Calculated properties

Formula  Space group  Case  Theory  Remark  Result
eta-Ni₂OTi₄  -  iron substitutional on nickel (FeNi), substituted fraction x = 1/8  r2SCAN+rVV10  -  DOS within ~0.4 eV of EF 0.787 states/eV per atom; spin polarization near EF 19.88 %; net spin magnetisation per cell 8.528 Bohr magnetons; maximum atom-resolved spin moment 1.958 Bohr magnetons
orthorhombic Co₂Mg₃Y₂ (100)  Cmmm, orthorhombic  3.7 Å thick film  BLYP+SOC  -  net magnetization 0.24 Bohr magnetons per atom
tetragonal HfTi₂Zn₃ (101)  P4/mmm, tetragonal  12.0 Å thick film  HSE06 hybrid DFT  -  computed band-gap energy 0.00 eV
rhombohedral Co₃Sn₂Ti₂  R3m, rhombohedral  palladium substitutional on cobalt (PdCo) (site 3 of 3), substituted fraction x = 1/12  PET-OMat-S (machine-learned potential)  -  energy of substitution -0.04 eV
triclinic Ag₂Co₃Rh  P1, triclinic  -  HSE12s  -  computed band-gap energy 0.00 eV
rhombohedral MoSSe  R3m, rhombohedral  nanosheet, 2-layer  MACE-MPA-0+D3(BJ) (machine-learned potential)  -  cleaving energy 0.51 J/m²
monoclinic Co₄Hf₂ScSi₄  C2/m, monoclinic  neutral scandium-on-hafnium antisite (ScHf), 33-atom supercell, elemental reference states  MACE-MPA-0 (machine-learned potential)  -  E_form 0.17 eV
Sr2Pd2Ag  P4/mbm  -  TM  doubtful: it includes the strain energy of another functional's geometry  heat of formation -0.30 eV per atom
TlSe-type InGaSe2  I4/mcm  (100) surface, 12.1 Å film  r2SCAN+D3(BJ)-ATM  -  surface energy σ 0.27 J/m²
ZrTiVN4  Cmc21  -  SOGGA  doubtful: it includes the strain energy of another functional's geometry  alloy formation enthalpy from the Cmcm parent compounds ZrTi₂N₄ and ZrV₂N₄ -9.517 meV/atom
tetragonal PtV₇ (100)  I4/mmm, tetragonal  8.4 Å thick film  r2SCAN meta-GGA  -  surface energy σ 2.82 J/m²
rhombohedral Pd₃Te₂ (0001)  R32, rhombohedral  5.3 Å thick film  HSE06 hybrid DFT  -  computed band-gap energy 0.00 eV
tetragonal Ir₄Ru (100)  I4/m, tetragonal  15.1 Å thick film  MGGAC  -  computed band-gap energy 0.00 eV
orthorhombic MnO₄Ti  Cccm, orthorhombic  -  HSE06 hybrid DFT  -  computed largest gap near EF 3.034 eV; computed E_gap (HOMO-LUMO) 3.034 eV; maximum atom-resolved spin moment 2.734 Bohr magnetons
MgHg2Te3  Cmc21  -  MACE-MPA-0 (machine-learned potential)  -  B0 34 GPa
monoclinic NiSe₄V₂ (010)  C2/m, monoclinic  6.7 Å thick film  HISS  doubtful: it includes the strain energy of another functional's geometry  surface energy σ 0.60 J/m²